Calculated properties

At the DFT-r2SCAN level, hcp copper in P6<sub>3</sub>/mmc shows a density of states N(E) averaged over approximately E<sub>F</sub> ± 0.2 eV of 0.309 states/eV per atom and a mean magnitude of the group velocity on the Fermi surface of 10.08 10⁵ m/s.
According to DFT (LDA), Ni<sub>2</sub>Al<sub>5</sub>(100) surface in C2/m (8.9 Å thick layer) has a density of states N(E) averaged over approximately E<sub>F</sub> ± 0.2 eV of 0.350 states/eV per atom.
According to RPBE, a nanosheet of FePTe<sub>3</sub> in C2/m (layer number N = 1) (remark: doubtful) has a density of states N(E) averaged over approximately E<sub>F</sub> ± 0.2 eV of 0.724 states/eV per atom.
At the DFT-PBEsol level, ZrCuSn<sub>2</sub>(100) surface in P4/nmm (8.3 Å thick layer) shows a density of states N(E) averaged over approximately E<sub>F</sub> ± 0.2 eV of 0.745 states/eV per atom.
According to DFT-PBE, Li in Im-3m has a density of states N(E) averaged over approximately E<sub>F</sub> ± 0.2 eV of 0.480 states/eV per atom and a mean magnitude of the group velocity on the Fermi surface of 8.388 10⁵ m/s.
At the DFT-PBE level, Ba<sub>2</sub>AlAs(010) surface in Amm2 (12.7 Å thick layer) shows a density of states N(E) averaged over approximately E<sub>F</sub> ± 0.2 eV of 0.805 states/eV per atom.
At the MS2 level, MoAlB MAB phase in Cmcm shows a density of states N(E) averaged over approximately E<sub>F</sub> ± 0.2 eV of 0.224 states/eV per atom.
According to DFT-PBEsol, the (010) surface of MgSb2 in P21/m (10.1 Å film) has a density of states N(E) averaged over approximately E<sub>F</sub> ± 0.2 eV of 0.262 states/eV per atom.
At the SCAN level, silicon carbide(10-10) surface in P6<sub>3</sub>/mmc (12.4 Å thick layer) shows a density of states N(E) averaged over approximately E<sub>F</sub> ± 0.2 eV of 0.340 states/eV per atom.
At the DFT (LDA) level, a slab cut parallel to the (001) plane of RhCo (~8 Å slab cut parallel to the {10-11} planes of the hexagonal parent structure) shows a density of states N(E) averaged over approximately E<sub>F</sub> ± 0.2 eV of 1.650 states/eV per atom, a spin polarization near the Fermi level of -18.73 % and a max. atomic spin moment m<sub>s</sub> of 1.764 μ_B.
According to DFT (LDA), iron(111) surface in Fm-3m (9.8 Å thick layer) (remark: doubtful) has a density of states N(E) averaged over approximately E<sub>F</sub> ± 0.2 eV of 1.729 states/eV per atom.
At the DFT-r2SCAN level, the (100) surface of Ti2Mo2CN in Imm2 (6.3 Å film) shows a density of states N(E) averaged over approximately E<sub>F</sub> ± 0.2 eV of 0.941 states/eV per atom.